Calculations on an O atom (neighbours Zn at 1.89 Å (which has 4 O), In at 2.12 Å (5 O), Zn at 2.13 Å (5 O), In at 2.32 Å (6 O)) in amorphous In-Zn oxide (In:Zn = 2:1) (defect-free, quenched sample 7) with HSE06 ΔSCF on r2SCAN geometries (remark: not checked against measurements; a learned potential made the glass) yield a core-level O 1s binding-energy shift (relative to its element's mean in the defect-free film) of 0.33 eV.
With HSE06 ΔSCF, we obtain for an O atom (bonded to 3 Al at 1.74 to 1.91 Å; 3.6 Å from the defect's centre; 1.5 Å into the amorphous Al2O3 from the interface) at an O vacancy with added 2 F (charge 0; 0.2 Å into the amorphous Al2O3 from the interface) in a stack of amorphous Al2O3 on an amorphous SiO2 substrate (remark: atoms' shifts narrowly missed their lab check; one small model of the interface) a core-level O 1s binding-energy shift (relative to the same atom without the defect) of -0.40 eV.
With r2SCAN ΔSCF on HSE06 geometries, we obtain for an O atom (bonded to 3 Zr at 1.98 to 2.24 Å; 0.8 Å from the defect's centre; 1.5 Å into the amorphous ZrO2 from the interface) at an O vacancy (charge +2; 1.9 Å into the amorphous ZrO2 from the interface) in a stack of amorphous ZrO2 on an amorphous Al2O3 substrate (remark: atoms' shifts narrowly missed their lab check; one small model of the interface; includes a wider rearrangement of the stack; atoms move off their sites; the defect has rebonded away from its first site) a core-level O 1s binding-energy shift (relative to the same atom without the defect) of 0.77 eV.
Calculations on an O atom (neighbours Zn at 2.02 Å (which has 3 O), Zn at 2.04 Å (4 O), In at 2.12 Å (5 O), In at 2.18 Å (5 O); 2.82 Å from the defect) at an O vacancy holding one H (charge +1; as H on metal; the missing O was bonded to 2 In and 2 Zn; nearest metals In at 1.9 Å, Zn at 2.0 Å, Zn at 2.4 Å, In at 2.6 Å and Ga at 3.5 Å) in amorphous InGaZnO_x (In/Ga/Zn molar ratio 5/1/3) with r2SCAN ΔSCF (remark: not checked against measurements; a learned potential made the glass; without the cell's charged background, about 0.2 eV higher per unit of positive charge) yield a core-level O 1s binding-energy shift (relative to its element's mean in the defect-free film) of 0.43 eV.
With RPBE ΔSCF on r2SCAN+rVV10 geometries, we obtain for an O atom (bonded to C and Ti; one of 2 alike) of intact adsorbed Ti(OMe)4 on bare Cu(111) slab (coverage 1.14 per nm²) (remark: not checked against measurements; the hole is probably overscreened in this small cell; a charge-transfer final state, so the main line may lie higher) a core-level O 1s binding-energy shift (relative to O bonded to C and Ti in gaseous Ti(OMe)4, after adding the adsorbate-free surface's work function) of -0.50 eV.
With r2SCAN ΔSCF on HSE06 geometries, we obtain for an O atom (bonded to 1 H at 0.97 Å, 1 Si at 1.71 Å and 1 Ga at 2.00 Å; 1.7 Å from the defect's centre; 0.9 Å into the amorphous SiO2 from the interface) at a Ga dangling bond (backed by three N) with added H (charge +2; 0.3 Å into the amorphous SiO2 from the interface) in a stack of SiO2 on GaN(1-100) (remark: atoms' shifts narrowly missed their lab check; one small model of the interface; the passivant doesn't stay bonded at the defect; a bond of the stack has broken; the defect has rebonded away from its first site) a core-level O 1s binding-energy shift (relative to the mean line inside the amorphous SiO2 without the defect) of 3.07 eV.
Calculations on an O atom (neighbours Ga at 1.86 Å (which has 4 O), In at 2.05 Å (5 O), Ga at 2.23 Å (5 O)) in amorphous InGaZnO_x (In/Ga/Zn molar ratio 2/3/1) (defect-free, quenched sample 6) with HSE06 ΔSCF on r2SCAN geometries (remark: not checked against measurements; a learned potential made the glass) yield a core-level O 1s binding-energy shift (relative to its element's mean in the defect-free film) of 0.12 eV.
With LAK ΔSCF on r2SCAN geometries, we obtain for an O atom (neighbours Zn at 2.03 Å (which has 4 O), In at 2.18 Å (4 O), In at 2.42 Å (5 O), In at 2.42 Å (6 O); 2.07 Å from the defect) at an O vacancy (charge +2; the missing O was bonded to 1 In and 2 Zn; nearest metals Zn at 2.0 Å, Zn at 2.1 Å, In at 2.2 Å, Zn at 3.4 Å and Zn at 3.6 Å) in amorphous In-Zn oxide (In:Zn = 1:1) (remark: not checked against measurements; a learned potential made the glass; without the cell's charged background, about 0.2 eV higher per unit of positive charge) a core-level O 1s binding-energy shift (relative to its element's mean in the defect-free film) of 0.22 eV.
With HSE06 ΔSCF on r2SCAN geometries, we obtain for the Ga_In–V_In complex in bixbyite In2O3 (charge -1, on the In site with 6 O at 2.13 to 2.23 Å, atom: O with 1 O at 1.50 Å and 2 In at 2.26 to 2.29 Å, 1.9 Å from the defect) (remark: such values missed their lab check) a core-level O 1s binding-energy shift (relative to the perfect crystal) of 1.11 eV.
With r2SCAN ΔSCF, we obtain for an O atom (of a hydroxyl; neighbours Zn at 2.04 Å (which has 4 O), Zn at 2.05 Å (4 O), In at 2.14 Å (5 O); H at 0.979 Å; 0.98 Å from the defect) at interstitial H (charge +1; as a hydroxyl; nearest metals In at 2.5 Å, Zn at 2.5 Å, Zn at 2.6 Å, Zn at 2.8 Å and Zn at 2.8 Å) in In-Zn-O in the amorphous phase (In:Zn at. ratio 1:5) (remark: a learned potential made the glass; includes a lasting rearrangement of the glass; without the cell's charged background, about 0.2 eV higher per unit of positive charge) a core-level O 1s binding-energy shift (relative to its element's mean in the defect-free film) of 1.79 eV.
Calculations on an O atom (bonded to H and C, and to La of the surface; donating an H bond to O) of intact adsorbed hexafluoroacetylacetone (enol) on pristine hexagonal La2O3(0001) (coverage 0.83 per nm²) with r2SCAN ΔSCF on r2SCAN+rVV10 geometries (remark: not checked against measurements; a little less sure, as it converged slowly) yield a core-level O 1s binding-energy shift (relative to O bonded to H and C in gaseous Hhfac) of -3.10 eV and a final-state (screening) part of the O 1s shift (relative to O bonded to H and C in gaseous Hhfac) of -1.16 eV.
Calculations on an O atom (bonded to 4 In at 2.10 to 2.17 Å; 3.0 Å from the defect's centre; 2.4 Å into the amorphous In2O3 from the interface) at an O vacancy with added N (charge -1; at the interface) in a stack of amorphous HfO2 on an amorphous In2O3 substrate with HSE06 ΔSCF (remark: atoms' shifts narrowly missed their lab check; one small model of the interface) yield a core-level O 1s binding-energy shift (relative to the same atom without the defect) of -0.26 eV.
With LAK ΔSCF on r2SCAN geometries, we obtain for an O atom (neighbours Ga at 1.86 Å (which has 4 O), Zn at 2.03 Å (4 O), Zn at 2.11 Å (4 O), In at 2.27 Å (6 O)) in amorphous InGaZnO_x (In/Ga/Zn molar ratio 1/3/2) (defect-free, quenched sample 8) (remark: not checked against measurements; a learned potential made the glass) a core-level O 1s binding-energy shift (relative to its element's mean in the defect-free film) of 0.15 eV.
With LAK ΔSCF on r2SCAN geometries, we obtain for an O atom (neighbours Ga at 1.86 Å (which has 4 O), Ga at 1.87 Å (4 O), In at 2.10 Å (4 O)) in In-Ga-O in the amorphous phase (In:Ga at. ratio 1:2) (defect-free, quenched sample 7) (remark: not checked against measurements; a learned potential made the glass) a core-level O 1s binding-energy shift (relative to its element's mean in the defect-free film) of 0.06 eV.
With r2SCAN ΔSCF on HSE06 geometries, we obtain for an O atom (bonded to 1 Si at 1.61 Å, 1 Zr at 2.17 Å and 1 Hf at 2.49 Å; 2.9 Å from the defect's centre; 0.2 Å into the amorphous SiO2 from the interface) at an O vacancy with added Cl (charge 0; spin moment 1 μB; 0.6 Å into the orthorhombic Hf0.5Zr0.5O2 from the interface) in a stack of orthorhombic Hf0.5Zr0.5O2(100) on amorphous SiO2 (remark: atoms' shifts narrowly missed their lab check; one small model of the interface; the alloy is an ordered stand-in; the mean of any spin-split line) a core-level O 1s binding-energy shift (relative to the same atom without the defect) of -0.25 eV.
With LAK ΔSCF on r2SCAN geometries, we obtain for an O atom (neighbours Ga at 1.86 Å (which has 4 O), Ga at 1.89 Å (6 O), In at 2.17 Å (6 O)) in amorphous In-Ga oxide (In:Ga = 2:1) (defect-free, quenched sample 8) (remark: not checked against measurements; a learned potential made the glass) a core-level O 1s binding-energy shift (relative to its element's mean in the defect-free film) of 0.27 eV.
With HSE06 ΔSCF on r2SCAN geometries, we obtain for the Cl_O–Li_Ga complex in beta-Ga2O3 (charge -1, on the Ga site with 4 O at 1.84 to 1.87 Å and the O site with 3 Ga at 1.84 to 1.94 Å, atom: O with 2 Ga at 1.78 to 1.83 Å and 1 Li at 1.81 Å, 1.8 Å from the defect) (remark: such values missed their lab check) a core-level O 1s binding-energy shift (relative to the same site in the perfect crystal) of -1.72 eV and a core-level O 1s binding-energy shift (relative to the mean over O's sites in the perfect crystal) of -1.59 eV.
With LAK ΔSCF on r2SCAN geometries, we obtain for an O atom (neighbours In at 2.14 Å (which has 4 O), In at 2.15 Å (5 O), In at 2.29 Å (5 O), In at 2.37 Å (6 O)) in In-Ga-O in the amorphous phase (In:Ga at. ratio 3:1) (defect-free, quenched sample 6) (remark: not checked against measurements; a learned potential made the glass) a core-level O 1s binding-energy shift (relative to its element's mean in the defect-free film) of 0.56 eV.
Calculations on an O atom (neighbours Ga at 1.82 Å (which has 4 O), Ga at 1.84 Å (3 O), Ga at 1.88 Å (5 O); 2.59 Å from the defect) at an O vacancy holding two H (charge 0; as two H on metals; the missing O was bonded to 3 Ga; nearest metals Ga at 1.7 Å, Ga at 1.9 Å, Ga at 2.3 Å, Ga at 3.3 Å and Ga at 3.4 Å) in amorphous Ga-Zn oxide (Ga:Zn = 5:1) with r2SCAN ΔSCF (remark: not checked against measurements; a learned potential made the glass) yield a core-level O 1s binding-energy shift (relative to its element's mean in the defect-free film) of 0.04 eV.
With PBEsol ΔSCF on r2SCAN+rVV10 geometries, we obtain for an O atom (in C3H8O3V; bonded to V; accepting an H bond from O) of the adsorbed product of the step O-VO(OiPr)2* + H2O → O-VO(OH)(OiPr)* + iPrOH (earlier: VO(OiPr)3 binds at O-H and loses OiPr as iPrOH) on α-cristobalite SiO2(101) with 4.9 single silanols per nm² (coverage 0.61 per nm²) (remark: not checked against measurements; the product may have lower forms) a core-level O 1s binding-energy shift (relative to O bonded to V in gaseous VO(OiPr)3) of 0.44 eV.
With HSE06 ΔSCF, we obtain for an O atom (bonded to 1 C at 1.43 Å and 2 Si at 1.76 to 1.78 Å; 2.0 Å from the defect's centre; 0.7 Å into the amorphous SiO2 from the interface) at a Si dangling bond (backed by three C) with added H (charge +1; spin moment 1 μB; 0.5 Å into the amorphous SiO2 from the interface) in a stack of SiO2/4H-SiC(1-100) (remark: atoms' shifts narrowly missed their lab check; one small model of the interface; the mean of any spin-split line; the defect has rebonded away from its first site) a core-level O 1s binding-energy shift (relative to the same atom without the defect) of 3.34 eV.
With r2SCAN ΔSCF, we obtain for an O atom (neighbours In at 2.06 Å (which has 6 O), In at 2.09 Å (6 O), In at 2.16 Å (6 O); 3.84 Å from the defect) at an O vacancy holding one H (charge -1; as H on metal; the missing O was bonded to 1 In and 3 Zn; nearest metals In at 1.6 Å, Zn at 2.0 Å, Zn at 2.0 Å, Zn at 2.2 Å and Zn at 3.1 Å) in amorphous InGaZnO_x (In/Ga/Zn molar ratio 2/1/3) (remark: not checked against measurements; a learned potential made the glass; it may ionize in a larger cell; metals trap two of the electrons, and in HSE06 such forms are almost never as stable as charge +1; without the cell's charged background, about 0.2 eV higher per unit of positive charge) a core-level O 1s binding-energy shift (relative to its element's mean in the defect-free film) of -0.96 eV.
With r2SCAN ΔSCF on HSE06 geometries, we obtain for an O atom (bonded to 2 Si at 1.61 Å with an angle of 146°; 3.5 Å from the defect's centre; 5.0 Å into the amorphous SiO2 from the interface) at an O vacancy (charge 0; 3.4 Å into the amorphous SiO2 from the interface) in a stack of SiO2/Si0.75Ge0.25(110) strained to Si (remark: atoms' shifts narrowly missed their lab check; one small model of the interface) a core-level O 1s binding-energy shift (relative to the same atom without the defect) of -0.12 eV.
Calculations on an O atom (neighbours Ga at 1.86 Å (which has 4 O), In at 2.14 Å (5 O), In at 2.17 Å (5 O); 2.06 Å from the defect) at an O vacancy (charge +2; the missing O was bonded to 3 In; nearest metals In at 2.0 Å, In at 2.3 Å, In at 2.4 Å, Ga at 3.1 Å and Ga at 3.4 Å) in amorphous InGaZnO_x (In/Ga/Zn molar ratio 3/2/1) with r2SCAN ΔSCF (remark: not checked against measurements; a learned potential made the glass; without the cell's charged background, about 0.2 eV higher per unit of positive charge) yield a core-level O 1s binding-energy shift (relative to its element's mean in the defect-free film) of 0.72 eV.